Computed values

compound  symmetry  case  theory  remark  result
amorphous indium gallium zinc oxide (In:Ga:Zn = 1:4:1 in atomic ratio) with interstitial chlorine  -  site-averaged, E_F at the CBM, relative to ½Cl2  HSE06 (relaxed in HSE06)  a learned potential made the glass; not checked against measurements  E_f (q = -1) -0.84 eV
amorphous Ga-Zn mixed oxide with a molar Ga-to-Zn ratio of 5:1  -  interstitial H (charge 0; with a neutral H atom or a hole on O)  LAK on r²SCAN geometries  not checked against measurements; a learned potential made the glass; such forms are almost never the stable ones  rms width of the whole ESR spectrum from In, Ga and H hyperfine splittings (mean of 5 sites) 20.9 mT; total In, Ga and H hyperfine broadening of the ESR signal (1σ), lowest of 5 sites 19.7 mT; largest overall EPR linewidth (standard deviation) from In, Ga and H hyperfine interactions across 5 sites 21.5 mT; standard deviation (1σ) across 5 sites of the overall rms ESR linewidth from In, Ga and H hyperfine coupling 0.7 mT
thermal ALD of NiSi on Ni/Si-terminated NiSi(111) using Ni(CH2CHCH2)2 and then SiH2Cl2  -  doses: 10 Pa for 2 s then 100 Pa for 10 s, with 5 s purges  a mean-field microkinetic model on r²SCAN+rVV10//rev-vdW-DF2 (worse than guessing on published processes)  this model missed its lab check; growth from the precursor alone may be false; the model has no sink for the precursor's carbon, so any that stays limits growth; no growth of NiSi, with solid C favoured; that may be false, as this functional puts deposition too far uphill  net areal density of Ni atoms added per cycle at 100 °C 0.00 atoms/nm²; net areal density of Si atoms added per cycle at 100 °C 0.00 atoms/nm²
gaseous InMe(NMe3)  -  name: methyl(trimethylamine)indium  B2GP-PLYP-D3(BJ)//ωB97X-D3(BJ)  not checked against measurements  first vertical ionization energy 6.64 eV; IP_ad 6.35 eV
N on O's site in amorphous In-Zn oxide (In:Zn = 2:1)  -  at an O site originally bonded to In at 2.09 Å, In at 2.09 Å, In at 2.12 Å  HSE06 (relaxed in HSE06)  a learned potential made the glass; not checked against measurements, and a related check on crystals missed; the RPA puts such levels lower in energy; one site in one model; includes a lasting rearrangement of the glass  (−/+) charge transition level below the CBM -0.01 eV
polar Pca2₁ ZrO2 with cation-site fractions of 6.25% Sc and 6.25% Ta  -  zero external stress, one Zr28Sc2Ta2O64 SQS supercell, one domain, index 1 for the long axis and 3 for the polar axis, pointing along P relative to fluorite  r²SCAN+rVV10  not checked against measurements  piezoelectric modulus d33 -2.5 pm/V; piezoelectric modulus d31 -3.1 pm/V; piezoelectric modulus d32 -2.9 pm/V; piezoelectric modulus d15 -3.2 pm/V; piezoelectric modulus d24 8.4 pm/V; d33,f with in-plane substrate clamping, along c -4.38 pm/V
carborundum (SiC)  F-43m  Al solute atom at an C lattice site, coherent TB on (111),, rotation twin, q = -1  HSE06 on r²SCAN geometries  not checked against measurements  dopant segregation energy at the site closest to the fault plane, taken from the side of the polar fault with the lower dopant energy, negative values meaning segregation is favored 0.095 eV; dopant segregation energy at the most favorable site near the fault, taken from the side of the polar fault with the lower dopant energy, negative values meaning segregation is favored -0.004 eV
the reaction CuCl* + Al* → AlCl* + Cu* on Al-terminated θ-CuAl2(001) precovered with 15.7 Al per nm²  -  1.46 nm² cell  optB88-vdW//rev-vdW-DF2  the same calculation in rev-vdW-DF2 missed its lab check on clean surfaces' barriers; the surface itself rearranges; the clean surface's value is doubtful; the barrier may be too low, as DFT didn't follow the whole path; only an estimate, as no saddle converged  change in transition-state energy from the clean surface, with both energies relative to the gas -0.23 eV
the gas-phase ion-pair formation e⁻ + FeBr2(CO)2 → FeBr(CO)2⁺ + Br⁻ + e⁻  -  -  ωB97M-V//ωB97X-D3(BJ)  not checked against measurements  E_th (thermochemical, 0 K) 7.26 eV
initially bare Al(110), after adsorbing 8.9 Br per nm²  -  reaction 1/2 Br2(g) → Br(surface), 0.90 nm² cell  r²SCAN+rVV10  this method missed its lab check; a rebuilt layer, which a real surface needn't reach  mean energy change of the reaction on going from zero to this coverage -2.07 eV; interval-averaged reaction energy (coverage from 6.7/nm² to the current coverage) -1.83 eV
a-SiO2 with a surface OH coverage of 4.1 per nm²  -  bis(ethylcyclopentadienyl)ruthenium adsorbed on a full inhibitor layer of tris(dimethylamino)(methyl)silane (bound by SiMe(NMe2)3 + H* → SiC5H15N2* + C2H7N; 1.4 per nm²), 1.45 nm² periodic slab, gas held at 10 Pa  transition-state theory on r²SCAN+rVV10  not checked against measurements; one patch of a glass that a learned potential made; the slab has a lower form; with estimated vibrations  log10 θ_eq of the intact molecule at 250 °C, neglecting reactions -6.5
gas-phase reaction TiF4 + HCl → TiClF3 + HF  -  -  ωB97X-D3(BJ)  -  Ti-Cl distance (new bond, first product) 2.17 Å; Mayer bond order of the new Ti-Cl bond in the first product 1.12; first product's Hirshfeld charge on titanium 0.74 e; H-F bond length in the second product (bond formed by the reaction) 0.93 Å; Mayer bond order of the second product's new hydrogen–fluorine bond 0.97
CH3C(C)(CH3)NH2(ads) → CH3C(C)CH3(ads) + NH2(ads) on Ru(0001)  -  -  harmonic transition-state theory on optB88-vdW//rev-vdW-DF2  the same calculation in rev-vdW-DF2 missed its lab check on barriers  log10 of the forward rate coefficient in s⁻¹ at 200 °C 4.1; log10 of the forward rate coefficient in s⁻¹ at 300 °C 5.8; log10 of the forward rate coefficient in s⁻¹ at 400 °C 7.0; log10 of the reverse reaction rate per site in s⁻¹ at unit coverages and 300 °C 1.0
AlMe3 adsorbed on hydroxylated α-Al2O3(1-102), with 4.1 terminal OH and 4.1 bridging OH per nm²  -  molecular adsorbate, areal density 0.82 nm⁻²  r²SCAN+rVV10  not checked against measurements; counts from the monomer, though the vapour can be largely dimers; at best metastable, as a reacted form is lower in r2SCAN+rVV10  adsorption energy, defined as E(adsorbate/surface) − E(surface) − E(free adsorbate) -1.87 eV
near-interface N_O after H addition in a stack of amorphous Al2O3 on (001)-oriented bixbyite In2O3  -  in bixbyite In2O3, 7.2 Å from interface 1  r2SCAN  one site in one model; not checked against measurements  binding energy (positive if bound) relative to interstitial H 7.3 Å into the bixbyite In2O3 (Fermi level at mid-gap of bixbyite In2O3) 0.71 eV; binding energy (positive if bound) relative to interstitial H 7.3 Å into the bixbyite In2O3 (Fermi level at the CBM of bixbyite In2O3) 1.17 eV
amorphous In-Ga mixed oxide with a molar In-to-Ga ratio of 1:1  -  O atom (bonded to 1 In and 2 Ga; 3.11 Å from the defect) at an O vacancy (charge 0; the missing O was bonded to 1 In and 3 Ga; nearest metals In at 1.5 Å, Ga at 1.6 Å, Ga at 2.7 Å, Ga at 2.7 Å and Ga at 3.1 Å)  HSE06 on r²SCAN geometries  such values missed their lab check; a learned potential made the glass; includes a lasting rearrangement of the glass  ¹⁷O C_Q 4.49 MHz
As• defect bonded to one each of Al, Ga and In near the Al2O3/In0.5Ga0.5As(001) (As-terminated) interface  -  bottom As-terminated (001) In0.5Ga0.5As/Al2O3 interface #2, site 0.8 Å into In0.5Ga0.5As  HSE06  one site in one model; one charge is only metastable; the defect moves or rebonds away from this site; the carrier is trapped on other atoms nearby; this method failed its lab check on Si and SiC; includes rebonding  trap energy E_T − E_v in In0.5Ga0.5As band-edge reference, vertical transition 0 → +1 -0.09 eV; ΔQ (+1/0) 6.3 amu^½ Å
w-Al0.67Sc0.33N:Gd with Gd at 12.5% of cation sites  -  no applied stress, one SQS realization with cell contents Al26Sc16Gd6N48  r²SCAN+rVV10  -  average Born effective charge of N perpendicular to the c axis -2.87 e; mean transverse (Born) effective charge Z*_T of N for displacement and polarization along c -3.03 e
gas-phase electron-impact dissociative ionization e + IrO2H2 → Ir(O)H2⁺ + O + 2e  -  -  ωB97M-V//ωB97X-D3(BJ)  not checked against measurements  E_th (thermochemical, 0 K) 13.72 eV
substitutional Ag on the Ta site in amorphous Ta50N32O18  -  arithmetic mean over sites  RPBE on r²SCAN geometries  not checked against measurements; a learned potential made the glass; some hops differ from the host atom's; only 2 sites gave a value; sites were chosen for an easy hop of the host's atom  vacancy-hop activation energy relative to Ta self-diffusion (migration barrier difference minus binding energy) -0.83 eV
the gas-phase reaction AsH2(OMe) → AsH3 + HCHO  -  -  ωB97M-V//PBE0-D3(BJ)  not checked against measurements  single-step enthalpy barrier at 298 K 291.1 kJ mol⁻¹; G_TS − G_reactants at 298 K and 1 bar, single step 292 kJ mol⁻¹; G_TS − G_reactants at 500 K and 1 bar, single step 292 kJ mol⁻¹; G_TS − G_reactants at 700 K and 1 bar, single step 293 kJ mol⁻¹
O vacancy in the vicinity of the a-InGa3Zn2O8/a-Al2O3 interface  -  mixed Ga/In/Zn coordination (1/2/1), 6.5 Å inside a-InGa3Zn2O8 from interface 2  HSE06  one site in one model; one charge is only metastable; the glass itself may hold the carrier; a nearby site is lower; a lower state of another sort isn't counted; not converged with the cell's size; a lower structure may be missing; this method missed its lab check; includes rebonding  vertical CTL (+1 → +2) referenced to the VBM of a-InGa3Zn2O8 0.92 eV; E(q = +2, geometry of q = +1) − E(q = +2, relaxed geometry) 2.54 eV; ΔQ (+2/+1) 18.1 amu^½ Å
aqueous cleavage of the Ge-Si bond of Ge(OSiH3)2(SiH3)-SiH3 (a cluster model of SiGe under its native oxide) by F⁻  -  3 additional explicit water molecules, 1 M etchant, associative mechanism  r²SCAN-D4/SMD//B3LYP-D4  this method missed its lab check  ΔG(separated reactants → reactant complex) at 25 °C 8.9 kJ mol⁻¹; ΔG for forming the first intermediate, an adduct, from the separate reactants at 25 °C 14.1 kJ mol⁻¹; Gibbs energy of the second transition state relative to the separated reactants (Ge-O forms and Ge-Si breaks, 25 °C) 132.1 kJ/mol; free energy of intermediate 2, with the bond cleaved and a new group on the centre, relative to the isolated reactants at 25 °C 119.1 kJ mol⁻¹; G_rel of the product complex (25 °C, reference: infinitely separated reactants) -13.3 kJ mol⁻¹
gaseous Al2(NHtBu)2(NMe2)4  -  from the crystal with space group P21/c, 2 formula units per primitive cell  rev-vdW-DF2  -  dipole moment μ 0.00 D; Al-N bond length (avg.) 1.892 Å